First-principles data

δ-Al3Ni2 in P-3m1, trigonal by AM05 => DOS within ~0.2 eV of E_F 0.259 states/eV per atom
Ru5Co3PtNi in P4mm, tetragonal by LDA => DOS within ~0.2 eV of E_F 1.369 states/eV per atom, spin polarisation in the vicinity of the Fermi level -0.02 %, highest spin moment of any atom 0.641 μ_B
Sc3GaO in Pmmm by PBEsol => DOS within ~0.2 eV of E_F 0.547 states/eV per atom, total-energy difference E − E_Pm-3m 100.7 meV per atom
Pt5NiPdSi2 in I-4m2, tetragonal, (001) in-plane biaxial strain of +1% by rSCAN => DOS within ~0.2 eV of E_F 0.645 states/eV per atom
VNiGe in P-6m2, +1.5% shear strain between [0001] and [1-100] by SCAN => DOS within ~0.2 eV of E_F 1.004 states/eV per atom, mean Fermi velocity ⟨v_F⟩ 1.895 10⁵ m/s
SnNS3 in R-3, -1.2% uniaxial strain along [11-20] by vdW-DF-cx => DOS within ~0.2 eV of E_F 0.241 states/eV per atom
Al3NiS6 in R-3, rhombohedral, same cell size and shape as V3NiS6 by PBEsol => DOS within ~0.2 eV of E_F 0.420 states/eV per atom, spin polarisation in the vicinity of the Fermi level 43.08 %, highest spin moment of any atom 0.551 μ_B
TaN in P-62m, hexagonal, +1% [1-100] uniaxial strain by LDA (remark: doubtful: the average over energy may be far from the value at the Fermi level itself, and can even change the other way) => DOS within ~0.2 eV of E_F 0.105 states/eV per atom
GeP in R-3m, rhombohedral by rev-vdW-DF2 => DOS within ~0.2 eV of E_F 0.075 states/eV per atom, Hill-averaged shear modulus G_H 30.28 GPa, polycrystalline Young's modulus (Hill) 73.00 GPa, elastic modulus C11 138.2 GPa, elastic modulus C12 33.13 GPa, elastic modulus C13 11.74 GPa
MoNb9 in P4/mmm by r2SCAN => DOS within ~0.2 eV of E_F 1.332 states/eV per atom
CoNi3Si4 in R3, rhombohedral by HSE06 => DOS within ~0.2 eV of E_F 0.153 states/eV per atom
Pd3TeSSe4 in P3m1, trigonal, (0001) in-plane biaxial strain of +0.5% by HSE06+D3(BJ) => DOS within ~0.2 eV of E_F 0.313 states/eV per atom
Co2Pt2Cu3 in C2/m by HSE03 => DOS within ~0.2 eV of E_F 0.339 states/eV per atom, spin polarisation in the vicinity of the Fermi level -29.29 %, highest spin moment of any atom 2.319 μ_B
CaZnSi in P6_3/mmc, hexagonal by optPBE-vdW => DOS within ~0.2 eV of E_F 0.236 states/eV per atom
UCo4Sn in F-43m, cubic by r2SCAN => DOS within ~0.2 eV of E_F 1.085 states/eV per atom
In2AlPN4 in Pm, monoclinic, same cell size and shape as In2AlBN4 by PBEsol => DOS within ~0.2 eV of E_F 0.186 states/eV per atom